Q: What does r2SCAN give for Mg3Zn2 (Immm)?
A: The density of electronic states g(E) within roughly 0.2 eV on either side of the Fermi level is 0.290 states/eV per atom.

Q: What does PBEsol give for the (100) surface of Nb8Au (I4/mmm) (19.3 Å film)?
A: The γ_surf is 3.04 J/m².